Calculated properties

1. metathesis reaction RhCl(PF3)2 + AlI3 → RhI(PF3)2 + AlClI2 in the gas phase: ωB97X-D3(BJ) r(Rh–I) for the bond formed in the first product 2.54 angstrom, Mayer bond order between the newly bonded Rh and I atoms in the first product 0.95, Hirshfeld partial charge on the Rh atom of the first product 0.08 e